Calculated properties

We ran ωB97M-V/C-PCM//B3LYP-D4 with no outer waters on the binding of F⁻ to [RuF4(H2O)2]⁻ in water to give [RuF5(H2O)]²⁻ and H2O (remark: the same calculation in ωB97M-V/SMD missed its lab check) and found that its log10 K_assoc at T = 25 °C is 7.0.

We ran DFT (r2SCAN) on F-43m InAs containing 2.8×10²⁰ cm⁻³ of Si_In defects (1.56% of In sites) (neutral dopant repeated periodically, cell clamped at the dopant-free r2SCAN+rVV10 lattice, SO coupling ignored) (remark: not checked against measurements) and found that its rms electron–defect scattering matrix element of the dopant multiplied by supercell volume Ω, for q = 0.45 Å⁻¹ at 1.25 eV from the conduction band edge is 190 eV Å³.